monoclinic In<sub>3</sub>AlP<sub>3</sub>Bi [Cm] by PBEsol → bulk elastic modulus 59 GPa
BaSrAu2P2 [P-3m1], on the lattice of BaSrAg2P2 by r2SCAN → average nearest-neighbor distance 2.830 Å, mean bond length between the Au site and its 3 nearest neighbours 2.572 Å